First-principles data

BaPTe3 (space group P21/c) (temperature: 900, bands: hse06, carriers: holes, doping: 19) was studied in r2SCAN's bands fitted to HSE06's (with spin-orbit coupling), where its band gap of the bands used, in HSE06 with spin-orbit coupling equals 1.77 eV.
rutile GeO2 (space group P42/mnm) (carriers: electrons) was studied in a model fitted to full electron-phonon transport (PBEsol, on bands fitted to HSE06's), where its best power factor with electrons, as a mean over directions, by a model fitted to full matrix elements equals 6.1 μW/(cm K²).